## Y4Bi3As (Pm-3m)
PBEsol results
transverse speed of sound in a polycrystal: 2.231 km/s
elastic Debye temperature: 240.8 K

## Ba2SrAl3Si3H3 (R3)
PET-OMAD-S (machine-learned potential) results
transverse speed of sound in a polycrystal: 3.174 km/s
elastic Debye temperature: 386.3 K

## Al3P2As (P3m1)
PBEsol results
transverse speed of sound in a polycrystal: 3.919 km/s
elastic Debye temperature: 468.9 K

## HfZrC2 (P4/mmm)
PET-OMAD-S (machine-learned potential) results
transverse speed of sound in a polycrystal: 3.885 km/s
elastic Debye temperature: 552.2 K

## Sc2BiSb (P4/mmm)
PET-OMAD-S (machine-learned potential) results
transverse speed of sound in a polycrystal: 2.289 km/s
elastic Debye temperature: 258.6 K

## CdAlGaS4 (I-4)
PBEsol results
transverse speed of sound in a polycrystal: 2.507 km/s
elastic Debye temperature: 296.0 K

## RbLi3I4 (Pm-3m)
PBEsol results
transverse speed of sound in a polycrystal: 1.532 km/s
elastic Debye temperature: 157.1 K

## Ni3Pd (P63/mmc)
PBEsol results
transverse speed of sound in a polycrystal: 2.624 km/s
elastic Debye temperature: 388.8 K

## ordered Zn0.5Cd0.5Te (P-4m2)
LDA results
transverse speed of sound in a polycrystal: 1.805 km/s
elastic Debye temperature: 193.8 K

## ordered Na1.75Li0.25Se (P-43m)
PBEsol results
transverse speed of sound in a polycrystal: 2.333 km/s
elastic Debye temperature: 264.3 K

## Cd2TiSnO6 (R3)
PBE results
transverse speed of sound in a polycrystal: 2.598 km/s
elastic Debye temperature: 371.4 K

## Cs2SnBr4Cl2 (I4/mmm)
PBEsol results
transverse speed of sound in a polycrystal: 1.218 km/s
elastic Debye temperature: 124.7 K

## GaAl2N3 (P3m1), -1% biaxial strain in the (0001) plane
PBEsol results
transverse speed of sound in a polycrystal: 5.138 km/s
elastic Debye temperature: 774.6 K

## Y2MgB6 (R-3m)
PET-OMAD-S (machine-learned potential) results
transverse speed of sound in a polycrystal: 5.437 km/s
elastic Debye temperature: 796.7 K

## tetragonal SiS2 (I-42d), -1.5% biaxial strain in the (001) plane
PBEsol results
transverse speed of sound in a polycrystal: 2.875 km/s
elastic Debye temperature: 341.0 K

## RbKTe (F-43m)
PBEsol results
transverse speed of sound in a polycrystal: 1.428 km/s
elastic Debye temperature: 131.4 K

## ordered ScSb0.5P0.5 (P4/mmm)
PET-OMAD-S (machine-learned potential) results
transverse speed of sound in a polycrystal: 3.116 km/s
elastic Debye temperature: 371.9 K

## O3-NaRhO2, +3% biaxial strain in the (0001) plane
PBEsol results
transverse speed of sound in a polycrystal: 3.454 km/s
elastic Debye temperature: 510.4 K

## ordered Cd0.75Hg0.25Se (P-43m)
LDA results
transverse speed of sound in a polycrystal: 1.559 km/s
elastic Debye temperature: 173.4 K

## Mg6SbAs3 (Cm)
PET-OMAD-S (machine-learned potential) results
transverse speed of sound in a polycrystal: 2.239 km/s
elastic Debye temperature: 266.1 K

## Al3P2N (Imm2)
LDA results
transverse speed of sound in a polycrystal: 4.806 km/s
elastic Debye temperature: 630.6 K

## ordered Sr0.75Ca0.25Te (Pm-3m)
PET-OMAD-S (machine-learned potential) results
transverse speed of sound in a polycrystal: 2.111 km/s
elastic Debye temperature: 213.4 K

## KAg3Cl4 (Pm-3m)
PBEsol results
transverse speed of sound in a polycrystal: 1.499 km/s
elastic Debye temperature: 179.6 K

## Si2N2O (Cmc21), at 12 GPa
PBEsol results
transverse speed of sound in a polycrystal: 5.309 km/s
elastic Debye temperature: 789.4 K

## Al2AsP (P-4m2)
PET-OMAD-S (machine-learned potential) results
transverse speed of sound in a polycrystal: 3.546 km/s
elastic Debye temperature: 422.3 K

## Zr2NbB6 (R-3m)
PET-OMAD-S (machine-learned potential) results
transverse speed of sound in a polycrystal: 5.553 km/s
elastic Debye temperature: 851.9 K

## ordered Cs0.5Rb0.5Br (P4/mmm)
PBEsol results
transverse speed of sound in a polycrystal: 1.307 km/s
elastic Debye temperature: 123.5 K

## CaMgS2 (P4/mmm)
PET-OMAD-S (machine-learned potential) results
transverse speed of sound in a polycrystal: 4.078 km/s
elastic Debye temperature: 494.7 K

## w-boron nitride
PBE results
transverse speed of sound in a polycrystal: 10.54 km/s
elastic Debye temperature: 1893 K
experimental value: transverse speed of sound = 11450 m/s, or 11.45 km/s (wurtzite, orientational average, inelastic X-ray scattering), Debye temperature = 1460 K (w-BN (wurtzite))

## ordered ZnSe0.75S0.25 (P-43m)
PET-OMAD-S (machine-learned potential) results
transverse speed of sound in a polycrystal: 2.392 km/s
elastic Debye temperature: 286.0 K

## In2AlP2Sb (I-4m2)
PBEsol results
transverse speed of sound in a polycrystal: 2.481 km/s
elastic Debye temperature: 277.7 K

## ScInN2 (R3m), -1.6% biaxial strain in the (0001) plane
PBEsol results
transverse speed of sound in a polycrystal: 2.857 km/s
elastic Debye temperature: 393.1 K